Simulation summary

Compound & Symmetry & System & Functional & Remark & Total spin moment ms of the cell [μB] & Largest atomic spin magnetic moment [μB] \\
\hline
MnAc2O2Se2 & P-1 & neutral vacancy on the Se sublattice, supercell size: 28 atoms & HLE17 & - & 0.003 & 4.541 \\
ordered W0.5Mo0.5S2 & P-6m2 & Bi substituting for S (next to 3 Mo), substitution level 1/16 & GGA-PBEsol & - & 0.930 & 0.278 \\
SrAs & Immm & neutral As vacancy, 32-atom cell & GGA-PBEsol & doubtful & 0.405 & 0.027 \\
In6N5As & P3m1 & neutral vacancy on the In sublattice (site 6 of 6), supercell size: 36 atoms & MS0 & doubtful: the moment doesn't fit the electron count, so bands are partly filled on this k-mesh & 1.747 & 0.395 \\